{"compound": "ordered Hf0.5Zr0.5O2", "space_group": "Pc", "system": "Fe atom occupying a Hf lattice site (FeHf), net spin 4 μB at charge +2 and 5 μB at charge +1, in a metastable form at charge +1", "method": "DFT-HSE06", "remark": "the same atoms are lower as another defect; the host itself traps this carrier about as well", "(2+/+) thermodynamic transition level above the valence band edge [eV]": 0.63, "(2+/+) thermodynamic transition level below the conduction band edge [eV]": 4.99}
{"compound": "ferroelectric orthorhombic hafnia", "system": "C–La defect pair (CO–LaHf), in its lowest form at each charge", "method": "DFT-HSE06", "remark": "not checked against measurements", "(0/−) thermodynamic transition level above the valence band edge [eV]": 3.27, "shift per unit pressure of the (0/-1) defect level measured from the valence band edge, ET − EV [meV/GPa]": -2, "pressure derivative of the (0/-1) level depth below the conduction-band minimum [meV/GPa]": 11}
{"compound": "wurtzite beryllium oxide", "space_group": "P6_3mc", "system": "Li–vacancy defect pair (LiBe–VO), in its lowest form at each charge", "method": "DFT-HSE06", "remark": "not checked against measurements", "(0/−) thermodynamic transition level above the valence band edge [eV]": 4.95, "shift per unit pressure of the (0/-1) defect level measured from the valence band edge, ET − EV [meV/GPa]": -12, "pressure derivative of the (0/-1) level depth below the conduction-band minimum [meV/GPa]": 62}